CsNpTeSe (R3m), 237Np Mössbauer spectrum; r2SCAN+rVV10; isomer shift against NpAl2 (Np): 25 mm/s
intermetallic Hf2ZrAl (P4/mmm, no. 123); r²SCAN; states at the Fermi level: 0.77 per eV per atom
zirconium iron silicide (Zr2Fe3Si) (P6_3/mmc, no. 194); r²SCAN; field gradient Vzz (Si): -1.08 ×10²¹ V/m²; field gradient's asymmetry (Si): 0.00
calcium gallium germanide (Ca3Ga4Ge4) (Immm, no. 71); r²SCAN; permittivity at 633 nm (ε1): -4.0; permittivity at 633 nm (ε2): 29
potassium holmium thulium sulfide (K3HoTm2S6) (C2/m, no. 12); r2SCAN+rVV10; mean Bader basin volume (K): 20.4 Å³; mean Bader basin volume (Ho): 15.2 Å³; mean Bader basin volume (Tm): 14.4 Å³; mean Bader basin volume (S): 32.0 Å³
potassium thallium ruthenium bromide (KTl2RuBr6) (R-3, no. 148); r2SCAN+rVV10; volume: 31.9 Å³/atom
zirconium copper nitride (Zr3CuN) (Cmcm, no. 63); r²SCAN; elastic constant (C44): 61.1 GPa; elastic constant (C55): 84.6 GPa; elastic constant (C66): 64.5 GPa
intermetallic BaAg2Al2 (I4/mmm, no. 139); r²SCAN (remark: metallic, and in good metals electrons carry most of the heat); bulk over shear modulus: 2.46; longitudinal sound speed: 3.66 km/s; transverse sound speed: 1.88 km/s; mean sound speed: 2.11 km/s; Debye temperature: 217 K; minimum lattice thermal conductivity: 0.50 W/(m K)
intermetallic Nb2Pt9Cu (P4/mmm, no. 123); r²SCAN; permittivity at 633 nm (ε1): 9.3; permittivity at 633 nm (ε2): 44
C6H7O3F (P1, no. 1); r2SCAN+rVV10; electrons per atom (filled shells, C 2p): 2.6; band centre from the valence band top (filled shells, C 2p): -5.43 eV; electrons per atom (filled shells, H 1s): 0.7; band centre from the valence band top (filled shells, H 1s): -5.77 eV; electrons per atom (filled shells, O 2p): 4.5; band centre from the valence band top (filled shells, O 2p): -3.58 eV
C15H12BF4N3O (P-1, no. 2); r2SCAN+rVV10; field gradient Vzz (B): 0.25 ×10²¹ V/m²; field gradient's asymmetry (B): 0.20; quadrupole coupling size (B): 0.250 MHz; highest NQR line (B): 0.126 MHz; field gradient Vzz (O): -12.9 ×10²¹ V/m²; field gradient's asymmetry (O): 0.67
Ba2Pd6GeAs (R-3m); r²SCAN; nearest neighbours (Pd–As): 2.45 Å; nearest neighbours (Pd–Ge): 2.48 Å; nearest neighbours (Ba–Pd): 3.28 Å
SrNi3Pd4O12 (Im-3); HSE; calculated band gap: 0.39 eV
chrysene (C18H12); r2SCAN with spin–orbit coupling; valence spin splitting: 0.00 meV; valence spin splitting coefficient α: 0.00 eV Å; conduction spin splitting: 0.00 meV; conduction spin splitting coefficient α: 0.00 eV Å
SrCaF4 (R-3m); r²SCAN; field gradient Vzz (Sr): -0.60 ×10²¹ V/m²; field gradient's asymmetry (Sr): 0.00; quadrupole coupling size (Sr): 4.43 MHz; highest NQR line (Sr): 0.738 MHz; field gradient Vzz (Ca): -0.33 ×10²¹ V/m²; field gradient's asymmetry (Ca): 0.00
intermetallic WRu3 (Pm-3m, no. 221); r²SCAN; unscreened plasma energy of free electrons: 7.60 eV; lowest plasmon: 10.35 eV; plasmonic quality −ε1/ε2 at 633 nm: 0.19; sunlight absorbed by an opaque piece: 28 %; daylight through a 10 nm film: 9 %; mean interband ε2 from 800 to 2500 nm: 55